Computed values

With DFT-r2SCAN, we obtain for Ni7InGe2 (I4/mmm) a mean Bader basin volume (Ni) of 12.5 Å³, a mean Bader basin volume (In) of 14.5 Å³ and a mean Bader basin volume (Ge) of 13.6 Å³. Calculations on Zr2AlSi (P21/m) with DFT-r2SCAN yield a nearest neighbours (Al–Si) of 2.50 Å and a nearest neighbours (Zr–Si) of 2.76 Å. With DFT-r2SCAN, we obtain for RhZn2Al (I4/mmm, #139) a mean interband ε2 from 800 to 2500 nm of 11. Calculations on K3NdHo2S6 (C2/m) with r2SCAN+rVV10 yield a mean electron effective mass of 0.56 m_e. With DFT-r2SCAN, we obtain for Sc6Ge2SiTe3 (C2/m, #12) a theoretical band gap of 0.0 eV. Calculations on SrNiPN (P4/nmm, #129) with DFT-r2SCAN yield a theoretical band gap of 0.0 eV. With DFT-r2SCAN, we obtain for WSiO5 (C2/c) a mean Bader charge (W) of 3.28 e, a mean Bader charge (Si) of 3.34 e and a mean Bader charge (O) of -1.32 e. Calculations on YIn(AsO4)2 (I-4m2, #119) with DFT-r2SCAN yield a field gradient Vzz (Y) of 0.79 ×10²¹ V/m², a field gradient's asymmetry (Y) of 0.00, a field gradient Vzz (In) of -1.76 ×10²¹ V/m², a field gradient's asymmetry (In) of 0.00, a quadrupole coupling size (In) of 32.9 MHz and a highest NQR line (In) of 5.48 MHz. With r2SCAN shifted to the HSE06 gap, we obtain for Pr2Nb2O7Cl2 (C2/m, #12) (remark: 4f levels left out) an onset of direct absorption at 1 per μm of 4.14 eV, a theoretical onset above band gap of 0.14 eV, an onset of direct absorption at 10 per μm of 4.85 eV, a direct absorption at 589 nm of 0.00 per μm and an efficiency of an ideal solar cell 0.5 μm thick by direct absorption of 0.0 %. Calculations on Y6ZnIn (I4/mmm) with DFT-r2SCAN yield a log moment slope with log volume of -0.06 and a hydrostatic bulk modulus of 49.9 GPa. Calculations on Pt4Sb (Imma) with DFT-r2SCAN yield a states at the Fermi level of 0.50 per eV per atom. With r2SCAN shifted to the HSE06 gap, we obtain for Cs3AgSi4 (Pmmn, #59) a refractive index at long wavelengths of 2.70, an electronic permittivity of 7.30, a refractive index at 589 nm of 3.22, a birefringence at long wavelengths of 0.437, a birefringence at 589 nm of 0.739 and an onset of direct absorption at 1 per μm of 1.82 eV.